monoclinic BiZrSrSbO8 (space group Cm); PBEsol; average volume per atom: 13.8 Å³ per atom
orthorhombic Zr2N2BrI (space group Pmm2); PET-OMAD-S+D3(BJ) (machine-learned potential); lowest zone-centre optic mode frequency (negative when imaginary): 45.54 cm⁻¹
WPt4Ag3 (space group I4/mmm); HSE12s; density of states within about 0.2 eV of the Fermi energy: 0.349 states/eV per atom
rhombohedral TaLi7O6 (space group R3), +4.5% shear deformation between [11-20] and [1-100]; PBEsol; harmonic mean of the directional hole effective masses: 1.161 m0; E_strained − E_unstrained: 2.917 meV per atom; shearing stress (τ): 2.249 GPa